Computed values

- m-hafnium oxide, substitutional N impurity at the O site, 3-fold Hf-coordinated O site, mean distance 2.08 Å, total magnetic moment 1 μB for q = +4 and 0 μB for q = +3, metastable configuration for q = +3: hybrid DFT (HSE06) (remark: it has rearranged away from the named sites; one charge is never the lowest (negative U); such energies were too low in their lab check) photon energy of vertical emission on electron capture at charge +4, if radiative 2.28 eV